Simulation summary

MgZnO2:Ce (Pmc2₁, No. 26) with Ce substituting for 3.12% of the Mg (6.6×10²⁰ cm⁻³), ordered alloy, periodically repeated neutral dopants, lattice constants fixed at the undoped r2SCAN values, no SOC by TASK on r2SCAN geometries (remark: the same calculation in HSE06 missed its lab check) => optical mass for E ∥ a in the rigid-band model of the undoped crystal at matched electron density 0.446 m_0, optical effective mass along b of the undoped host in the rigid-band approximation at the same electron concentration 0.473 m_0, optical effective mass along the c axis (undoped host, rigid bands, same electron concentration) 0.458 m_0